DFT results

At the optB88-vdW, at 0 K, by one route level, PbGe2Se3 in Cmc21 shows a spontaneous polarization Ps of 56.1 μC/cm².
According to r2SCAN+rVV10, at 0 K, by one route, BiClF2 in R3m has a spontaneous polarization Ps of 17.1 μC/cm².
According to r2SCAN, at 0 K, by one route, KTbGeS4 in P21 has a spontaneous polarization Ps of 10.9 μC/cm².
At the r2SCAN, at 0 K, by one route level, LuCuZnS3 in R3m shows a spontaneous polarization Ps of 5.6 μC/cm².
At the r2SCAN, at 0 K, by one route level, KAlTiO4 in Pnn2 shows a spontaneous polarization Ps of 0.3 μC/cm².
According to r2SCAN, at 0 K, by one route, ordered K0.5Na0.5CaCl3 in R3 has a spontaneous polarization Ps of 14.3 μC/cm².
According to r2SCAN, at 0 K, by one route, LiPbF3 in R3c has a spontaneous polarization Ps of 42.6 μC/cm².
At the r2SCAN, at 0 K, by one route level, TmAg2SbS4 in P2 shows a spontaneous polarization Ps of 35.6 μC/cm².
According to r2SCAN+rVV10, at 0 K, by one route, NbOI2 in C2 has a spontaneous polarization Ps of 16.3 μC/cm².
According to r2SCAN, at 0 K, by one route, LiUSiO5 in Cc has a spontaneous polarization Ps of 8.1 μC/cm².
According to r2SCAN+rVV10, at 0 K, by one route, Na3NbSe4 in Pmn21 has a spontaneous polarization Ps of 28.2 μC/cm².
At the r2SCAN, at 0 K, by one route level, LiCdGaF6 in P-31c shows a spontaneous polarization Ps of 0.0 μC/cm².